Computed values

With r2SCAN on HSE06 geometries, we obtain for a substitutional Os impurity at the Al site in wurtzite AlN (charge 0, spin 1/2, about Cs symmetry, nucleus: Al with 4 N at 1.86 to 1.89 Å, 3.12 Å from the atom with the most spin, mean of 2 alike) a quadrupole coupling constant CQ(²⁷Al) of -2.09 MHz and a spin density integrated over the atom's Voronoi cell of 0.011 electrons.
With hybrid DFT (HSE06), we obtain for Tc on Al's site in alpha-Al2O3 (R-3c) (charge +3, spin 1/2, about C1 symmetry, nucleus: Al with 6 O at 1.84 to 1.95 Å, 3.35 Å from the atom with the most spin) (remark: the sign means little, as η is near 1) a quadrupole coupling constant CQ(²⁷Al) of -2.93 MHz and an asymmetry of the EFG tensor of 0.99.